DFT results

| Formula | System | Method | Result |
|---|---|---|---|
| the first intermediate in the aqueous cleavage of the Si-Ge bond of SiH2(OH)-GeH3 (a cluster model of SiGe) by OH⁻ with N(CH3)4⁺ | 3 further explicit waters, etchant at 1 mol/L, its parts already together, associative path; at this point: adduct | ωB97M-V/SMD//B3LYP-D4 | WBI(Si–Ge_leaving) 0.62; charge of the central Si in Knizia's intrinsic atomic orbital scheme 1.12 e; IAO-derived partial atomic charge on the Ge being displaced -0.11 e |
| initial TS of Si–Ge bond oxidation in Si(OH)₃–Ge(SiH₃)₃ (SiGe cluster model) by HO₂⁻ in aqueous solution | 3 further explicit waters, etchant at 1 mol/L, multistep oxidation; at this point: Si-O forms | ωB97M-V/SMD//B3LYP-D4 | WBI(Si–Ge_leaving) 0.82; charge of the central Si in Knizia's intrinsic atomic orbital scheme 1.60 e; IAO-derived partial atomic charge on the Ge being displaced -0.38 e; Wiberg bond index of the forming Si–O bond 0.17 |